transition-state theory on ωB97M-V//r²SCAN+rVV10 predicts that H2 adsorbed on a full inhibitor layer of acetic acid (bound by AcOH + OH* → C2H3O2* + H2O; 0.7 per nm²) on amorphous SiO2 with a methylated surface, used as a model of SiOCH, having 2.8 Si-CH3 and 1.4 OH per square nanometer (lateral cell area 1.45 nm², under 10 Pa of gas) (remark: r2SCAN+rVV10 missed its lab check on layers' densities and losses; one patch of a glass that a learned potential made; the slab may have a lower form) has a log10 θeq of the intact molecule at 250 °C, neglecting reactions of -7.3.